compound, space group, system, theory, remark, result
Cr3PdN, "R-3m, rhombohedral", "tin-for-palladium substitution, 1 in 7", PBEsol, not the ground state; doubtful, electronic density of states near the Fermi level (within about 0.4 eV) 1.165 states/eV per atom
MnRuBiP3, "Pm, monoclinic", -, vdW-DF-cx, -, computed E_gap 0.00 eV
RbICl, "P-1, triclinic", "cesium-for-rubidium substitution, 1 in 10", HSE06, -, unit-cell parameter a 4.723 Å; unit-cell parameter b 4.725 Å; length of lattice vector c 11.94 Å; average of the 5 shortest interatomic distances from the doping site 3.481 Å; atomic volume change ΔΩ/Ω_0 1.171 %
ScRhNiSi3, "C2/m, monoclinic", -, PBEsol, -, electronic density of states near the Fermi level (within about 0.4 eV) 0.378 states/eV per atom
In2GaSb3(0 1 0) surface, "Imm2, orthorhombic", 20.3 Å film, LDA, doubtful: it includes the strain energy of another functional's geometry, specific surface energy 0.58 J/m²
ScZn2, "P6/mmm, hexagonal", "neutral vacant zinc site, 36-atom cell", mBEEF, -, electronic density of states near the Fermi level (within about 0.4 eV) 0.669 states/eV per atom
IrSiTe(1 0 0) surface, "P21/c, monoclinic", 11.5 Å film, PBEsol, -, valence band maximum below the vacuum level 5.09 eV
HfTi5AlC3, "R3m, rhombohedral", "neutral titanium interstitial, 40-atom cell", r2SCAN, -, largest host-atom relaxation distance 0.292 Å
CoPSe(1 0 0) surface, "P21/c, monoclinic", 11.1 Å film, HISS, -, valence band maximum below the vacuum level 5.55 eV
Sc2SbTe, R-3m, "(11-20) surface, 4.1 Å film", HSE06, -, electron work function 3.50 eV
Ga6NAs4Sb, "Cm, monoclinic", "neutral vacant arsenic site (site 2 of 4), 36-atom cell, from the pure elements", r2SCAN, -, defect formation enthalpy ΔH_f 1.84 eV
YPtAu2, I-4m2, "neutral Pt vacancy, 36-atom cell, from the pure elements", SOGGA, doubtful: it includes the strain energy of another functional's geometry, defect formation enthalpy ΔH_f 1.60 eV
X1-Lu2SiO5, -, "sulfur-for-oxygen substitution (site 2 of 5), 1 in 20", HSE06, -, energy of substitution 3.47 eV
chalcopyrite CdGeAs2, "I-42d, tetragonal", "iridium-for-germanium substitution, 1 in 8", MS2, doubtful: it includes the strain energy of another functional's geometry, energy of substitution 1.37 eV
K2RuO2F4, C2/m, "N substituting for O, 1 in 8", PBEsol, -, computed E_LUMO − E_HOMO 0.333 eV
Sn4BiTe5, "R-3m, rhombohedral", "neutral vacant tin site (site 1 of 2), 30-atom cell", r2SCAN, -, mean outward NN displacement Δr around the defect 0.022 Å; largest host-atom relaxation distance 0.156 Å